tetragonal Al$_5$Sb$_3$As$_2$ (I$\bar{4}$m2); LAK; electron effective mass 0.38 m_0
YInGaN3 (C2/m); LAK; electron effective mass 0.16 m_0
trigonal MoWS$_2$Se$_2$ (P3m1), +0.5% biaxial strain in the (0001) plane; LDA; electron effective mass 0.52 m_0
cubic K$_2$SeBr$_6$ (Fm$\bar{3}$m), +0.5% uniaxial strain along [110]; LDA (remark: doubtful); electron effective mass 0.26 m_0
GeSi3C4 (P3m1), +1.5% uniaxial strain along [0001], other dimensions held; WC; electron effective mass 0.35 m_0
orthorhombic Sc$_4$YN$_5$ (Immm); r²SCAN (remark: doubtful); electron effective mass 0.23 m_0
rhombohedral Zn$_4$CdS$_3$Se$_2$ (R3m); r2SCAN+D4; electron effective mass 0.17 m_0
monoclinic VCaAsO$_6$ (Cm); r²SCAN (remark: doubtful); electron effective mass 4.61 m_0
rhombohedral MoSeTe (R3m), +1.5% shear strain between [1-100] and [0001]; LDA (remark: doubtful); electron effective mass 0.52 m_0
monoclinic Ti$_2$ZrHfO$_8$ (Pm), +1.5% uniaxial strain along [010]; WC; electron effective mass 1.42 m_0
tetragonal BaO$_2$ (I4/mmm); r²SCAN; electron effective mass 0.57 m_0
BaCdAsF (P4/nmm), +1% uniaxial strain along [001]; r²SCAN; electron effective mass 0.26 m_0
monoclinic Sn$_3$GeO$_8$ (P2); PBEsol; electron effective mass 0.18 m_0
In3GaSe3S, sheet, -1.2% biaxial strain in its plane; revPBE+D3(BJ); electron effective mass 0.20 m_0
monoclinic VTaO$_5$ (P2$_1$/m); PBEsol (remark: doubtful); electron effective mass 2.98 m_0
wurtzite BP (P6$_3$mc), +0.5% biaxial strain in the (0001) plane; r²SCAN; electron effective mass 0.34 m_0; vs experiment: unstrained BP (zincblende, F-43m): electron mass = 0.67 m_e (300 K)